Computed values

PET-OMAD-S+D3(BJ) (machine-learned potential) predicts that ordered Sn1.5Ge1.5N4 [P-6] has a bulk elastic modulus of 98 GPa.

EAM (force field) gives Fe4Co3Ni [I4/mmm] a bulk elastic modulus of 172 GPa.

PET-OMat-S (machine-learned potential) gives Ruddlesden-Popper Sr2TiO4 (under 4 GPa) a bulk elastic modulus of 145 GPa.

MACE-MPA-0 (machine-learned potential) predicts that CoNiRh4S8 [F-43m] has a bulk elastic modulus of 103 GPa.

PBEsol predicts that half-Heusler MnPdSb has a bulk elastic modulus of 112 GPa.

PET-OMat-S (machine-learned potential) gives BaCa2S3 [P-3m1] a bulk elastic modulus of 50 GPa.

LDA gives KMgHBr2 [Pmmm] a bulk elastic modulus of 34 GPa.

PET-MAD-S 1.6 (machine-learned potential) gives In2GaAl2P5 [Cm] a bulk elastic modulus of 73 GPa.

MACE-MPA-0 (machine-learned potential) gives AgCo2Sn [Pmm2] a bulk elastic modulus of 98 GPa.

PBE gives GaIn2AsSb2 [P3m1] a bulk elastic modulus of 42 GPa.

PBE gives LaSc2AlN4 [P2/m] a bulk elastic modulus of 159 GPa.

r2SCAN predicts that wurtzite SiGe [P63mc] has a bulk elastic modulus of 85 GPa.

PET-OMAD-S (machine-learned potential) gives Cs2Au2Br3Cl3 [Fmm2] a bulk elastic modulus of 15 GPa.

MACE-MPA-0 (machine-learned potential) gives Nb2TiVO8 [Pmmm] a bulk elastic modulus of 198 GPa.

rigid-ion Morse (force field) gives SnGe2SiO8 [Cmm2] a bulk elastic modulus of 270 GPa.

PET-OMAD-S+D3(BJ) (machine-learned potential) predicts that AgTaS3 [R3c] has a bulk elastic modulus of 98 GPa.